With DFT (PBEsol), we obtain for HfScB4 (P6/mmm) (2 + 2 superlattice) an enthalpy of formation of -1.00 eV/atom.
With r2SCAN+rVV10, we obtain for TiVS2Te2 (P-6m2) a DOS near E_F (about ±0.2 eV) of 0.566 states/eV per atom, a spin polarization near the Fermi level of 16.20 % and a highest spin magnetic moment among all atomic sites of 1.295 μ_B.
With DFT (r2SCAN), we obtain for InCu₂ (Cmcm) ((001) plane strained biaxially by +1.5%) (remark: without LO-TO splitting) a maximum zone-center phonon frequency (no LO-TO splitting) of 223 1/cm.
Calculations on Cd₃MgS₂Te₂ (Fmm2) with DFT (PBEsol) (remark: without LO-TO splitting) yield a maximum zone-center phonon frequency (no LO-TO splitting) of 317 1/cm.